Si2CN4 [Aea2], Rh-for-Si substitution, 25% Rh by r2SCAN+SOC -> net spin moment of the cell 0.995 μB, largest spin moment on one atom 0.484 μB, largest orbital moment on one atom, in size 0.008 μB
Mg2ZrPt3 [P4/mmm], Sc-for-Zr substitution, 1 in 4 by DFT-PBEsol -> density of states within about 0.4 eV of the Fermi level 0.482 states/eV per atom
InGaAl2O6 [C2/c] by r2SCAN+D3(BJ) -> volume 11.5 Å³/atom
GeSi6C6Sn [Cm], neutral interstitial Li atom, 42-atom cell by DFT (r2SCAN) -> largest shift of a host atom 0.097 Å